compound	system	method	remark	result
InGaZnO4 (amorphous)	O atom (neighbours Ga at 1.88 Å (which has 5 O), Zn at 2.08 Å (4 O), In at 2.12 Å (5 O), Zn at 2.44 Å (5 O)), defect-free quenched configuration #7, spectral broadening 1 eV, measured ZnO peak used as the energy calibration standard	r2SCAN with half a core hole	not checked against measurements; a learned potential made the glass	X-ray absorption cross-section σ at O K-edge peak 1 of 2 1.17 Mb; oxygen K-edge photoabsorption cross section at peak 2 of 2 0.95 Mb
amorphous ternary oxide containing indium and zinc in a mole ratio of 1 to 3	O atom (neighbours Zn at 1.92 Å (which has 4 O), In at 2.23 Å (6 O), In at 2.24 Å (5 O), In at 2.38 Å (6 O)), defect-free quenched configuration #2, spectral broadening 1 eV, measured ZnO peak used as the energy calibration standard	LAK with a full core hole on r2SCAN geometries	not checked against measurements; a learned potential made the glass	X-ray absorption cross-section σ at O K-edge peak 1 of 2 1.08 Mb; oxygen K-edge photoabsorption cross section at peak 2 of 2 0.78 Mb
amorphous In-Ga-Zn-O (In:Ga:Zn = 3:1:2)	O atom (neighbours Zn at 1.97 Å (which has 4 O), Zn at 1.99 Å (5 O), Zn at 2.00 Å (4 O), Ga at 2.04 Å (5 O)), defect-free quenched configuration #2, spectral broadening 1 eV, measured ZnO peak used as the energy calibration standard	LAK with a full core hole on r2SCAN geometries	not checked against measurements; a learned potential made the glass	X-ray absorption cross-section σ at O K-edge peak 1 of 4 1.00 Mb; oxygen K-edge photoabsorption cross section at peak 2 of 4 0.94 Mb; O K-edge absorption cross section at the 3rd of 4 peaks 0.84 Mb; O K-edge XAS intensity at the top of peak 4 of 4 (as a cross section) 0.40 Mb
Ga2O3 (amorphous)	O atom (neighbours Ga at 1.91 Å (which has 5 O), Ga at 1.94 Å (5 O), Ga at 1.96 Å (5 O)), defect-free quenched configuration #4, spectral broadening 1 eV, measured ZnO peak used as the energy calibration standard	LAK with a full core hole on r2SCAN geometries	not checked against measurements; a learned potential made the glass	X-ray absorption cross-section σ at O K-edge peak 1 of 3 1.29 Mb; oxygen K-edge photoabsorption cross section at peak 2 of 3 0.83 Mb; O K-edge absorption cross section at the 3rd of 3 peaks 0.64 Mb
amorphous In-Ga-Zn-O (In:Ga:Zn = 4:1:1)	O atom (neighbours Zn at 1.93 Å (which has 4 O), Zn at 1.94 Å (4 O), In at 2.08 Å (5 O), In at 2.37 Å (6 O)), defect-free quenched configuration #1, spectral broadening 1 eV, measured ZnO peak used as the energy calibration standard	r2SCAN with a full core hole	not checked against measurements; a learned potential made the glass	X-ray absorption cross-section σ at O K-edge peak 1 of 2 1.02 Mb; oxygen K-edge photoabsorption cross section at peak 2 of 2 0.93 Mb
amorphous In-Ga-Zn-O (In:Ga:Zn = 2:1:1)	O atom (neighbours Ga at 1.87 Å (which has 5 O), In at 2.09 Å (4 O), In at 2.19 Å (5 O); 1.52 Å from the defect) at an O vacancy (charge +2; the missing O was bonded to 2 In, 1 Ga and 1 Zn; nearest metals In at 2.1 Å, Zn at 2.4 Å, Ga at 2.4 Å, In at 2.7 Å and In at 3.5 Å), spectral broadening 1 eV, measured ZnO peak used as the energy calibration standard	LAK with a full core hole on r2SCAN geometries	not checked against measurements; a learned potential made the glass; the structure isn't a minimum in HSE06	X-ray absorption cross-section σ at O K-edge peak 1 of 4 1.07 Mb; oxygen K-edge photoabsorption cross section at peak 2 of 4 0.60 Mb; O K-edge absorption cross section at the 3rd of 4 peaks 0.62 Mb; O K-edge XAS intensity at the top of peak 4 of 4 (as a cross section) 0.48 Mb
amorphous In-Ga-Zn-O (In:Ga:Zn = 1:1:2)	O atom (neighbours Ga at 1.83 Å (which has 4 O), Ga at 1.84 Å (4 O), In at 2.21 Å (6 O)), defect-free quenched configuration #1, spectral broadening 1 eV, measured ZnO peak used as the energy calibration standard	LAK with a full core hole on r2SCAN geometries	not checked against measurements; a learned potential made the glass	X-ray absorption cross-section σ at O K-edge peak 1 of 2 1.24 Mb; oxygen K-edge photoabsorption cross section at peak 2 of 2 0.61 Mb
amorphous In-Ga-Zn-O (In:Ga:Zn = 5:1:3)	O atom (neighbours Ga at 1.90 Å (which has 5 O), Zn at 2.00 Å (4 O), In at 2.22 Å (5 O), In at 2.30 Å (5 O)), defect-free quenched configuration #3, spectral broadening 1 eV, measured ZnO peak used as the energy calibration standard	r2SCAN with a full core hole	not checked against measurements; a learned potential made the glass	X-ray absorption cross-section σ at O K-edge peak 1 of 2 1.30 Mb; oxygen K-edge photoabsorption cross section at peak 2 of 2 0.81 Mb